formula, space group, system, theory, result
Hg2CdZnS4, I-4, carriers: both, HSE, HSE06 conduction-band effective mass in the light-mass direction 0.14 mₑ; HSE06 conduction-band effective mass in the heavy-mass direction 0.14 mₑ; assured HSE06 electron DOS effective mass 0.13 mₑ; HSE06 conduction-band complexity factor 0.9; assured electron complexity factor (HSE06) 0.9; smallest HSE06-calculated vertical energy difference between the electron band and the next band near the CB edge 2.71 eV
BaZnS2 (barium zinc sulfide), No. 62, carriers: electrons, HSE, HSE06 conduction-band effective mass in the light-mass direction 0.31 mₑ; HSE06 conduction-band effective mass in the heavy-mass direction 0.83 mₑ; conduction-band DOS effective mass from HSE06 0.49 mₑ; assured HSE06 electron DOS effective mass 0.49 mₑ; HSE06 conduction-band complexity factor 1.1; assured electron complexity factor (HSE06) 1.1
ZnIn2SnO6 (zinc indium tin oxide), No. 73, carriers: electrons, HSE, "HSE06 conduction-band effective mass in the light-mass direction 0.24 mₑ; HSE06 conduction-band effective mass in the heavy-mass direction 0.24 mₑ; assured HSE06 electron DOS effective mass 0.24 mₑ; HSE06 conduction-band complexity factor 1; assured electron complexity factor (HSE06) 1; minimum direct CB1–CB2 splitting near the CBM (HSE06, up to 5 eV) 3.99 eV"
HZO (HfZrO4), No. 115, carriers: electrons, HSE, HSE06 conduction-band effective mass in the light-mass direction 0.72 mₑ; HSE06 conduction-band effective mass in the heavy-mass direction 2.42 mₑ; assured HSE06 electron DOS effective mass 1.02 mₑ; HSE06 conduction-band complexity factor 1.1; assured electron complexity factor (HSE06) 1.1; smallest HSE06-calculated vertical energy difference between the electron band and the next band near the CB edge 0.22 eV